Crystal  Case  Theory  Remark  ²⁹Si Fermi contact term [MHz]  Anisotropic HF interaction constant b for ²⁹Si (defined by A∥ = a + 2b) [MHz]
diamond cubic Si  As-vacancy complex (AsSi–VSi), charge 0, spin 1/2, about Cs symmetry, nucleus: Si with 3 Si at 2.36 to 2.49 Å, 3.66 Å from the atom with the most spin, mean of 2 alike  DD-PBE0 on HSE06 geometries  the isotropic part lacks core polarization  -29.0  -1.92